crystal	space group	method	remark	mixing energy relative to Sn2GeSiO8 and Ti2GeSiO8 in the C2 structure [meV/atom]
triclinic TiSnGeSiO8	P1	DFT-PBEsol	doubtful: the cell and its end members may not have kept one structure	5.539